According to ωB97X-D3(BJ), gaseous IrH(CO) (name: carbonylhydridoiridium) has an iridium–hydrogen distance of 1.536 Å, an iridium–carbon distance of 1.765 Å and a C–Ir–H angle of 87 degrees.
At the ωB97X-D3(BJ) level, the transition state of the gas-phase abstraction IrH(CO)4 + CH3 → Ir(CO)4 + CH4 (doublet path) shows a length of the breaking Ir–H bond of 1.66 Å, a bond order (Mayer) of the Ir–H bond undergoing cleavage of 0.62, a length of the forming C–H bond of 1.87 Å and a Mayer's bond order for the nascent carbon-hydrogen bond of 0.14.
At the ωB97X-D3(BJ) level, gaseous IrH(CO)4⁻ (doublet, anion of: tetracarbonylhydridoiridium) shows an iridium–hydrogen distance of 1.642 Å, a shortest centre–ligand Ir–C bond distance of 1.907 Å, a longest Ir–C distance from the central atom to a ligand of 2.189 Å, a smallest ∠(C–Ir–C) of 90 degrees, a widest angle at iridium between two Ir–C bonds of 121 degrees and a min ∠C-Ir-H of 88 degrees.
According to ωB97X-D3(BJ), gaseous IrH2F2 (name: difluorodihydridoiridium) has a distance between the central Ir atom and a coordinating H atom of 1.522 Å, a distance between the central Ir atom and a coordinating F atom of 1.895 Å, a F–Ir–F angle of 171 degrees, a min ∠F-Ir-H of 93 degrees, a maximum F-Ir-H angle of 94 degrees and a H–Ir–H angle of 75 degrees.